O vacancy with Mg in place of Hf beside it near the interface of amorphous HfO2 on amorphous In2O3, z = 0.6 Å into amorphous In2O3, with z = 0 at interface 1 by TASK (remark: one site in one model; a metastable level in HSE06; the glass itself may hold the carrier; a nearby site is lower; a lower state of another sort isn't counted; the same calculation in HSE06 missed its lab check) -> Et − Ev (+1/0), a-In2O3 0.68 eV